* dizinc stannate (Zn₂SnO₄) in No. 91, sodium on the tin site: G₀W₀@r²SCAN + r²SCAN relaxation energies (remark: a charge may not be stable; the host's gap may be too narrow; the carriers probably lie mostly on the host's atoms; not converged with the cell's size; not checked against measurements) (0/-1) level relative to the valence band maximum 1.29 eV
* m-zirconium oxide, chromium on the zirconium site, charge +1, spin 1/2, about C1 symmetry, nucleus: Zr with 7 O at 2.06 to 2.31 Å, 3.33 Å from the atom with the most spin: HSE06 Voronoi spin population of the atom 0.003 electrons, site-projected net spin of s character (PAW sphere) 0.002 electrons, d-orbital spin population in the atom's PAW sphere 0.002 electrons
* the reaction O2* → 2 O* on Rh(211) precovered with 5.6 Cl per nm², 1.07 nm² cell: r²SCAN+rVV10//rev-vdW-DF2 (remark: the same calculation in rev-vdW-DF2 missed its lab check on clean surfaces' barriers; an adsorbed state may be short-lived; the saddle is mainly another motion than the bond's breaking; the slab's lower magnetic state isn't used) forward barrier Ea,fwd, referenced to the adsorbed reactant 0.10 eV
* 2H-phase WS₂ (P63/mmc) with 2.08% Te-for-S substitution (dopant concentration 7.7×10²⁰ cm⁻³), layered bulk crystal, periodic neutral dopants, pristine r2SCAN+rVV10 cell, no SOC: r²SCAN on r²SCAN+rVV10 geometries (remark: not checked against measurements) zone-folding-corrected conduction-band group velocity relative to the undoped band's, at the Fermi level that one electron per dopant would give 1.02, unfolded conduction-band spectral weight at the Fermi level expected for one electron per dopant 97 %, Te-derived fraction of the conduction band (CB) at the nominal Fermi level for one electron per impurity 1.1 %, contribution of the replaced host atom to the conduction band before doping, at the Fermi level for one electron per dopant 0.5 %
* AlTi₂C in No. 194, nickel on the aluminum site: RPBE on r²SCAN geometries (remark: not checked against measurements) defect formation energy of dissolved Ni, chemical potentials fixed by bulk Ni and bulk Al 1.35 eV
* bare Ti(0001), ordered monolayer of the phosphonic acid C8H19O3P (R-PO(OH)2 → RPO3H* + ½ H2, R = octyl), 3.85 molecules per nm², 2 per cell: optB88-vdW on rev-vdW-DF2 geometries (remark: not checked against measurements; r2SCAN+rVV10's magnetism here may be an artefact; a packing with broken molecules is lower, so the layer may not last; without spin, though the layer may be magnetic) grafting energy per molecule from the vapour onto the ungrafted surface (favourable when negative) -4.79 eV
* wurtzite GaN in P63mc, Li on Ga's site next to Sn on Ga's site, charge -1, Cs symmetry, local vibrational mode: the 3rd highest of 9, mostly of atoms other than the defect's Li: HSE06 at r²SCAN's lattice (remark: may lie within the host's longitudinal optical band) harmonic vibrational wavenumber 760 1/cm
* W_2 on Si(100)-(2×1) fully terminated by Cl at one Cl per dimer atom, lowest-energy configuration found, surface reaction allowed: rev-vdW-DF2 (remark: the same calculation in r2SCAN+rVV10 missed its lab check; an atom lies within the surface; includes the cost of raising sunken adatoms to the surface; it reacts with the surface, and a lower structure may well be missing) binding energy per atom relative to isolated adatoms (positive = bound) 0.94 eV
* alpha-quartz silicon dioxide in No. 154, copper–germanium defect pair (Cuᵢ–Ge_{Si}), charge 0, spin 1/2, about C1 symmetry, nucleus: Cu with 2 O at 1.93 to 1.98 Å and 1 Ge at 2.33 Å, part of the defect and with the most spin: PBEsol on HSE06 geometries (remark: transition-metal guests' couplings missed their lab check; this charge is never the stable one; the orbital term is left out, and may be large) axial hyperfine parameter b of copper-63 (A∥ = a_iso + 2b) -89.0 MHz
* monoclinic hafnium dioxide, tantalum–carbon defect pair (Ta_{Hf}–C_{O}), charge +2, spin 1/2, on the O site with 3 Hf at a mean 2.08 Å, about C1 symmetry, nucleus: Hf with 7 O at 2.04 to 2.30 Å, 3.07 Å from the atom with the most spin: HSE06 Voronoi spin population of the atom 0.006 electrons, d-orbital spin population in the atom's PAW sphere 0.004 electrons
* amorphous HfO2 on amorphous InGa3Zn2O8, added F atom (bonded to 3 Hf at 2.20 to 2.31 Å; 2.1 Å into the amorphous HfO2 from the interface) at an O vacancy with added 2 F (charge 0; 1.4 Å into the amorphous HfO2 from the interface) in a stack: HSE06 (remark: one small model of the interface; includes a wider rearrangement of the stack) fluorine partial atomic charge (IAO scheme, ground state) -0.49 e
* Al vacancy near the interface of Si₃N₄ deposited on the polar faces of Al₀.₂₅Ga₀.₇₅N, 5.8 Å deep in Al₀.₂₅Ga₀.₇₅N, measured from interface 1 (metal-polar (0001) face of Al₀.₂₅Ga₀.₇₅N against Si₃N₄), 4 N neighbours: HSE06 (remark: one site in one model; this method missed its lab check) thermodynamic charge-state transition energy (-1/-2) measured from the valence band top of amorphous Si₃N₄ 0.82 eV, trap level (-1/-2) below EC of a-Si₃N₄ 3.62 eV
* wurtzite aluminium nitride, sulfur–carbon defect pair (S_{N}–C_{N}), charge +1, spin 1/2, about Cs symmetry, nucleus: Al with 3 N at 1.87 to 1.89 Å and 1 C at 2.03 Å, 2.03 Å from the atom with the most spin: HSE06 (remark: the isotropic part lacks core polarization) ²⁷Al isotropic hyperfine coupling constant 46.0 MHz, ²⁷Al dipolar hyperfine coupling b (A∥ = a_iso + 2b) 15.5 MHz
* germanium (Ge) in No. 227, substitutional Au on the Ge site at the Lomer dislocation core, Burgers vector 1/2⟨110⟩, line along ⟨110⟩, glide plane (001), core structure: 5/7 ring, one defect per 16.1 Å of line: HSE06 on r²SCAN geometries (remark: the same calculation in r2SCAN missed its lab check in Si; a lower bound; may be much too strong, as the cell's other dislocations add to the shear; an electronic state is unsure; the crystal between the cell's cores is strongly sheared) dislocation binding energy (positive = attractive), EF at 12% of the gap above the VBM, charge -1 at the core and +1 in the bulk 0.92 eV
* a-InGaZnO (In:Ga:Zn = 1:2:1), O atom (bonded to 2 In and 1 Ga at 1.87 to 2.10 Å), sample 5, generated by quenching, no defect introduced: LAK on r²SCAN geometries (remark: such values missed their lab check; a learned potential made the glass) ¹⁷O QCC (C_Q) 5.14 MHz
* O vacancy with added H near the interface of monoclinic HfO₂(001) on amorphous SiO₂, within monoclinic HfO₂, 2.5 Å away from interface no. 1: HSE06 (remark: one site in one model; a metastable level; the passivant doesn't stay bonded at the defect; its depth differs with its charge; this method missed its lab check) Et − EV (+3/+2, m-HfO₂) 3.29 eV
* tungsten semicarbide (W₂C) in No. 162, iridium diffusion by exchange with a vacancy, substitutional on the W site, paired with V_W: optB86b-vdW on r²SCAN geometries (remark: not checked against measurements) solute–vacancy binding energy (positive = attractive) 0.42 eV
* amorphous In-Ga oxide (In:Ga = 1:1), O atom (bonded to 1 In and 2 Ga; 3.46 Å from the defect) at interstitial H (charge +1; as a hydroxyl; nearest metals Ga at 2.4 Å, Ga at 2.4 Å, In at 2.8 Å, In at 2.9 Å and Ga at 3.0 Å): r²SCAN (remark: not checked against measurements; a learned potential made the glass; includes a lasting rearrangement of the glass; without the cell's charged background, about 0.2 eV higher per unit of positive charge; with the core hole its sign may differ) initial-state contribution to the O 1s binding energy shift from the average over O atoms in the defect-free film 0.21 eV, O 1s binding energy shift in the initial-state approximation, relative to the same atom without the defect 0.23 eV
* 4H-carborundum, pair made of an interstitial fluorine atom and vanadium on the silicon site, 4H polytype, charge +1, spin 1/2, on the quasi-cubic site of Si, about C1 symmetry, nucleus: Si with 4 C at 1.82 to 1.97 Å and 1 V at 2.57 Å, 2.57 Å from the atom with the most spin: HSE06 Voronoi spin population of the atom 0.012 electrons, site-projected net spin of s character (PAW sphere) 0.002 electrons, net p-electron spin within the atom's projector augmented-wave sphere -0.004 electrons, d-orbital spin population in the atom's PAW sphere 0.008 electrons
* polar orthorhombic (Pca21) Hf0.5Zr0.5O2 with Er on 6.25% of the cation sites and compensating vacancies on 1.56% of the O sites, (111) film at 0% biaxial strain, one quasi-random Hf15Zr15Er2O63 cell, lowest unconstrained path found for polarization reversal in 32 formula units: HSE06 on r²SCAN+rVV10 geometries (remark: 4f levels left out) computed E_gap (at the transition state) 5.36 eV
* corundum (aluminium oxide), vacancy–gallium defect pair (v_{O}–Ga_{Al}), charge -1, spin 1/2, about C1 symmetry, nucleus: Al with 5 O at 1.79 to 2.09 Å, 2.51 Å from the atom with the most spin: r²SCAN on HSE06 geometries (remark: the isotropic part lacks core polarization) ²⁷Al isotropic hyperfine coupling constant 284 MHz, ²⁷Al dipolar hyperfine coupling b (A∥ = a_iso + 2b) 15.1 MHz
* Ir diffusion along the (10-12)[1-210] symmetric tilt grain boundary in hcp Ru: PBEsol (remark: the same calculation in r2SCAN missed its lab check) total activation energy for diffusion along [1-210] 4.02 eV, total activation energy for diffusion along [10-1-1] 4.50 eV, change in diffusion activation energy from bulk to boundary (direction of lowest activation energy) -1.68 eV, difference between grain-boundary and bulk activation energies plus segregation energy (lowest-barrier direction) -1.65 eV
* a-InGaZnO (In:Ga:Zn = 2:1:1), O atom (bonded to 1 In, 2 Ga and 1 Zn; 3.57 Å from the defect) at interstitial H (charge +1; as a hydroxyl; nearest metals Ga at 2.4 Å, Ga at 2.6 Å, Ga at 2.8 Å, In at 3.1 Å and Zn at 3.1 Å): r²SCAN (remark: not checked against measurements; a learned potential made the glass; without the cell's charged background, about 0.2 eV higher per unit of positive charge; with the core hole its sign may differ) initial-state contribution to the O 1s binding energy shift from the average over O atoms in the defect-free film 0.34 eV, O 1s binding energy shift in the initial-state approximation, relative to the same atom without the defect -0.02 eV
* a-HfO₂-coated a-Al₂O₃, O atom (bonded to 1 Al at 1.70 Å and 1 Hf at 1.90 Å with an angle of 147°; 1.5 Å from the defect's centre; 0.4 Å into the amorphous Al2O3 from the interface) at an O vacancy (charge +2; 0.5 Å into the amorphous Al2O3 from the interface) in a stack: HSE06 ΔSCF (remark: atoms' shifts narrowly missed their lab check; one small model of the interface; includes a wider rearrangement of the stack) O 1s core-level shift with respect to the mean binding energy in the interior of a-Al₂O₃ without the defect -0.28 eV